Computed values

Compound; Space group; Method; ΔE_f [eV per atom]
Zr4Fe2Ni2Bi3Sb; #5; DFT-PBEsol; -0.5
K2SnH6; #164; RPA@r2SCAN; 0.0